DFT results

Co2Pt2NiAl5 intermetallic [Amm2, No. 38], +2.4% uniaxial strain along [010]
functional: HSE06
remark: doubtful
maximum local spin moment: 1.326 Bohr magnetons

FeIr4Mg3 intermetallic [P4/mmm, No. 123]
functional: HSE06
density of states within about 0.2 eV of the Fermi energy: 0.338 states/eV per atom
spin polarisation in the vicinity of the Fermi level: -4.10 %
Hill shear modulus: 95.46 GPa
Hill Young's modulus E_H: 243.3 GPa
elastic stiffness constant C11: 319.7 GPa
elastic stiffness constant C12: 96.22 GPa

ordered Ga0.75Al0.25P0.25As0.75 [P3m1, No. 156], +2% biaxial strain in the (10-10) plane
functional: CHGNet 0.3.0 (machine-learned potential)
ΔE vs. the undeformed cell: 3.448 meV per atom
avg. in-plane stress (+ = tension): 1.268 GPa

C10H14O4Pt [P-1, No. 2]
functional: rVV10
remark: doubtful
orientationally averaged effective hole mass (harmonic average): 2.449 m_e

Co2GaGe (cobalt gallium germanide) [Fm-3m, No. 225], on the lattice of Co2AlGe
functional: WC
net magnetization: 0.3 Bohr magnetons per atom

Zr8OsRu intermetallic [P-1, No. 2], -0.8% uniaxial strain along [001]
functional: GGA-PBEsol
average volume per atom: 20 Å3/atom

Nb5Ir7 intermetallic [Pmm2, No. 25], +3.6% biaxial strain in the (001) plane
functional: PET-OMat-S (machine-learned potential)
ΔE vs. the undeformed cell: 48.55 meV per atom
avg. in-plane stress (+ = tension): 11.54 GPa

EuNiSn3 intermetallic [I4mm, No. 107], +0.8% biaxial strain in the (001) plane
functional: PET-OMat-S (machine-learned potential)
ΔE vs. the undeformed cell: 0.921 meV per atom
avg. in-plane stress (+ = tension): 0.770 GPa

Ti2Si3C5 [I-4m2], on the lattice of Hf2Si3C5
functional: rMS-RPBEl
calculated minimum vertical band gap: 0.557 eV

CdGa2AsPO7 [R3]
functional: TM
remark: doubtful: it includes the strain energy of another functional's geometry
formation energy per atom: -1.6 eV atom⁻¹

Nb2Ir5Al [Pmmm]
functional: PET-OMat-S (machine-learned potential)
average volume per atom: 15 Å3/atom

ordered Cd0.5Zn0.5O [P3m1, No. 156]
functional: MACE-MPA-0 (machine-learned potential)
average volume per atom: 15 Å3/atom

CdHg5S5Se [P3m1, No. 156]
functional: GGA-PBEsol
remark: doubtful
formation energy per atom: -0.2 eV atom⁻¹

Ga5Bi2AsSb2 [I-4m2, No. 119]
functional: PET-OMat-S (machine-learned potential)
average volume per atom: 30 Å3/atom

ordered ScZr0.5Ti0.5Co2 [P4/mmm, No. 123]
functional: MACE-MPA-0 (machine-learned potential)
formation energy per atom: -0.3 eV atom⁻¹

Pd7Al3 intermetallic [C2/m, No. 12], -1.6% biaxial strain in the (010) plane
functional: r²SCAN
average volume per atom: 14 Å3/atom

Cs2NaNF6 [Fm-3m, No. 225], at 6 GPa
functional: CHGNet 0.3.0 (machine-learned potential)
average volume per atom: 14 Å3/atom

Ta3Nb2Ni intermetallic [Cmmm, No. 65]
functional: MACE-MPA-0 (machine-learned potential)
formation energy per atom: 0.0 eV atom⁻¹

Sc3Fe2Ru6Ni [R-3m]
functional: PET-OMat-S (machine-learned potential)
remark: without LO-TO splitting
top zone-centre optical mode: 310 1/cm

NbWMoS6 (niobium tungsten molybdenum sulfide) [P3m1, No. 156], +3% uniaxial strain along [11-20]
functional: HSE06+D3(BJ)
average volume per atom: 17 Å3/atom

CaOF [C2/m, No. 12], +1.2% biaxial strain in the (001) plane
functional: HSE06
calculated band-gap energy: 5.8 eV

TiPtNiZn [I-4m2]
functional: BEEF-vdW
formation energy per atom: -0.6 eV atom⁻¹

ordered Cs0.5Rb0.5NaCdO2 [C2, No. 5], -1.2% biaxial strain in the (001) plane
functional: SCAN
calculated minimum vertical band gap: 1.761 eV

TmZnIn [P63/mmc]
functional: r²SCAN
formation energy per atom: -0.4 eV atom⁻¹